formula; symmetry; system; method; remark; result
CsK2BiF6; R3, No. 146; -; HSE06; -; calculated E_gap 6.25 eV
PbSi3Ge8; P1, No. 1; -; r2SCAN; -; V/N 23.3 Å3/atom
Y3As2; R-3m, No. 166; -; PET-OMat-S (machine-learned potential); -; "G_Hill 30.58 GPa; isotropic Young's modulus in the Voigt–Reuss–Hill (VRH) scheme 77.26 GPa; stiffness matrix element C11 107.0 GPa; stiffness matrix element C12 20.15 GPa; stiffness matrix element C13 33.86 GPa; stiffness matrix element C33 99.92 GPa"
B2Al2N3As; Cmm2, No. 35; -; PBEsol; -; V/N 10.2 Å3/atom
YInSc2Ga2N6; Cm; on the lattice of YInSc2Al2N6; HSE06; -; calculated E_gap 2.49 eV
PtNiSi4; R-3m, No. 166; -; revTPSS; -; electronic density of states near the Fermi level (within about 0.2 eV) 0.322 states/eV per atom
TiTaAl6; C2/m, No. 12; -; PET-OMAD-S (machine-learned potential); without LO-TO splitting; highest optical phonon frequency at Γ 341 cm⁻¹
Bi4S3O4; Amm2, No. 38; -; LDA; -; average electron effective mass 0.39 m_0
Al2TeSe; P-6m2, No. 187; -; optPBE-vdW; without LO-TO splitting; highest optical phonon frequency at Γ 435 cm⁻¹
MgCdTe2; P-4m2; -; HSE06; -; calculated E_gap 2.27 eV
InGa3PAs3; Amm2, No. 38; -; HSE06; -; V/N 23.6 Å3/atom
InAl2P2Bi; Cm, No. 8; -; PBEsol; -; calculated E_gap 0.42 eV
half-Heusler CoNbSb; -; -; MS1; -; V/N 17.2 Å3/atom
LaTaNi2Ge2; P-3m1, No. 164; -; LAK; -; formation energy per atom -0.57 eV/atom
Rb2BaSnI6; R3, No. 146; -; SG4; -; average electron effective mass 0.68 m_0
MgRhZn; Pm, No. 6; -; PBEsol; -; formation energy per atom -0.37 eV/atom
Hg2SnGeAs4; I-4, No. 82; -; LDA; -; max. Γ phonon freq. (computed cell) 251.2 cm⁻¹
Ti2CN; Cmc21; -; PBEsol; doubtful: the average over energy may be far from the value at the Fermi level itself, and can even change the other way; electronic density of states near the Fermi level (within about 0.2 eV) 0.720 states/eV per atom
SrO4I2; Ccce, No. 68; -; PET-OMAD-S+D3(BJ) (machine-learned potential); -; V/N 17.6 Å3/atom
ZrAuLi; I4mm, No. 107; -; PBEsol; -; compression modulus 97 GPa
Ba2HfZrAu4Ga4; Imm2; -; SevenNet-l3i5 (machine-learned potential); -; "G_Hill 18.02 GPa; isotropic Young's modulus in the Voigt–Reuss–Hill (VRH) scheme 49.20 GPa; max. Γ phonon freq. (computed cell) 180.1 cm⁻¹; ΔE_mix vs. P-6m2 BaHfAu2Ga2 and P-6m2 BaZrAu2Ga2 0.329 meV atom⁻¹; Poisson's ratio (Voigt–Reuss–Hill average) 0.365; longitudinal wave speed cL in a polycrystal 3.014 km/s"
Rb2KNa3F6; C2; -; r2SCAN; -; V/N 17.3 Å3/atom
Sc2AsS; P63/mmc, No. 194; -; AM05; -; electronic density of states near the Fermi level (within about 0.2 eV) 0.458 states/eV per atom
MgLa2InN; P4/mmm, No. 123; -; r2SCAN; -; "electronic density of states near the Fermi level (within about 0.2 eV) 0.268 states/eV per atom; unscreened plasma energy averaged over polarisation directions 2.078 eV; intraband plasma frequency ωp (E ∥ ab) 2.008 eV; orientation-averaged ρλ product 49.19 10⁻¹⁶ Ω m²; in-plane ρ0 × λ (⊥ c) 49.49 10⁻¹⁶ Ω m²; c-axis resistivity scaling figure of merit (ρ0λ) 48.62 10⁻¹⁶ Ω m²"